Calculated properties

initially adsorbate-free monoclinic WO3(001) after uptake of 3.7 HBr per nm², removal of one surface atom as WO2Br2(g), 1.08 nm² cell; r²SCAN+rVV10 (remark: not checked against measurements; an upper bound); removal energy (at the easiest site found, with any ligands taken from the surface): 4.17 eV